near-interface Si dangling bond backed by three Si, Al2O3 on Si(001), 0.5 Å into the Si from interface 2, the lower (001) face of Si against Al2O3, total charge 0, reaction: Si-F + H2O → Si-OH + HF by HISS (remark: one path at one site in one model; an end point may not be fully relaxed; the path dips below its end; not checked against measurements) → energy of the final state with respect to the neutral passivated site alone and a free H2O molecule 0.22 eV